Computed values

formula & symmetry & system & theory & remark & result \\
\hline
TaW3S6Se2 & Pmm2 & Cl substituting for Se, 1 in 4 & HSE06+D3(BJ) & doubtful: it includes the strain energy of another functional's geometry & substitution energy E_sub -0.6 eV \\
Ag2GeS2Te (100) & Imm2 & slab thickness = 4.1 Å & HSE & - & ionisation energy 5.9 eV \\
Nb-Rh-Ni compound NbRhNi4 & F-43m & point defect Cr_Nb, 1/4 substitution & r²SCAN & - & density of electronic states g(E) within roughly 0.4 eV on either side of the Fermi level 1.070 states/eV per atom; spin polarisation of the electronic states near the Fermi level -24.42 %; total magnetization of the cell 10.42 μ_B; maximum local spin moment 3.131 μ_B \\
Y2RuF2 & I4/mmm & - & PET-MAD-S 1.6 (machine-learned potential) & - & shear modulus (VRH average) 49.00 GPa; Young's modulus (Voigt–Reuss–Hill average) 128.9 GPa; elastic stiffness coefficient c11 208.9 GPa; elastic stiffness coefficient c12 60.34 GPa; elastic stiffness coefficient c13 69.31 GPa; elastic stiffness coefficient c33 235.9 GPa \\
sodium gold germanide (NaAuGe) & Imm2 & point defect v_Ge^0, supercell size: 24 atoms, reference: pure elements & HSE & doubtful: it includes the strain energy of another functional's geometry & formation enthalpy 1.2 eV \\
Rh-Al compound RhAl3 & P63/mmc & (0001) surface plane, slab thickness = 3.9 Å & r²SCAN & - & density of electronic states g(E) within roughly 0.2 eV on either side of the Fermi level 1.397 states/eV per atom \\
ordered Hf0.8Zr0.2Se2 & C2/m & 2D form, 1-layer-thick film & HSE06+D3 & - & calculated minimum direct band gap 1.974 eV \\
SnGeSSe & P21/m & sheet, 1 layer & DFT-LDA & - & calculated bandgap 1.0 eV \\
Ho2O3 & P-3m1 & - & DFT-LDA & not the ground state & net magnetic moment μ 1.6 μB/atom \\
K2NaInBr4 & P2/m & neutral O interstitial, 32-atom cell, from the pure elements & SevenNet-l3i5 (machine-learned potential) & - & formation enthalpy -0.4 eV \\
CdAlSbS (11-20) & R3m & slab thickness = 4.3 Å & GGA-PBEsol & - & surface energy γ 0.4 J/m² \\
ordered IrRhZnAl0.5In0.5 & P-42m & - & r²SCAN & - & shear modulus (VRH average) 98.48 GPa; Young's modulus (Voigt–Reuss–Hill average) 255.4 GPa; energy of mixing ΔE_mix (reference states: IrRhZnAl and IrRhZnIn, both in space group P-43m) 27.65 meV atom⁻¹; Poisson's ratio (Hill) 0.297; longitudinal sound speed in the polycrystalline material 5.198 km s⁻¹; shear sound speed (polycrystalline) 2.795 km s⁻¹ \\
nickel niobium oxide (NiNbO4) & I41md & - & r²SCAN & - & lowest zone-centre optic mode frequency (negative when imaginary) 90.04 cm⁻¹ \\
SrAgZn2In & Imm2 & (100) surface, 8.6 Å film & r²SCAN & - & work function Φ 3.4 eV \\
Zr8CN2 (010) & C2/m & slab thickness = 3.8 Å & MS-B86bl & - & work function Φ 3.2 eV \\
Ca-Mg-Pt-Al compound Ca2MgPt4Al3 & P-4m2 & point defect v_Ca^0, supercell size: 40 atoms, reference: pure elements & r²SCAN & - & formation enthalpy 3.2 eV \\
tetragonal SrTiO3 & I4/mcm & Lu substituting for Sr, 1 in 8 & DFT-LDA & doubtful & total magnetization of the cell 0.333 μ_B; maximum local spin moment 0.038 μ_B \\
InAuCuBi & P3m1 & - & r2SCAN+SOC & - & density of electronic states g(E) within roughly 0.4 eV on either side of the Fermi level 0.344 states/eV per atom \\
Si2GeN4 (010) & P21/m & slab thickness = 7.4 Å & rSCAN & - & calculated minimum direct band gap 1.322 eV \\
cadmium zinc oxide (CdZn6O7) & Imm2 & point defect v_O^0 (site 4 of 4), supercell size: 28 atoms, reference: pure elements & HSE & - & formation enthalpy 2.8 eV \\
KCuSiC & P4mm & - & PET-OMAD-S (machine-learned potential) & - & mean atomic volume 27 A^3/atom \\
cubic MgZrF6 & - & point defect Ta_Zr, 1/4 substitution & PBEsol+SOC & - & total magnetization of the cell 0.990 μ_B; maximum local spin moment 0.764 μ_B; largest magnitude of the atomic orbital moment μ_L 0.703 μ_B \\
Ti4InSbN2 (11-20) & P-6m2 & slab thickness = 6.3 Å & r2SCAN+D3(BJ)-ATM & - & calculated bandgap 0.0 eV \\
Y-Pt-In compound Y4PtIn3 & P4/mmm & - & PET-OMAD-S (machine-learned potential) & - & elastic stiffness coefficient c44 44.73 GPa; Poisson's ratio (Hill) 0.327; longitudinal sound speed in the polycrystalline material 3.639 km s⁻¹; shear sound speed (polycrystalline) 1.845 km s⁻¹; Debye temperature derived from elastic moduli 212.7 K \\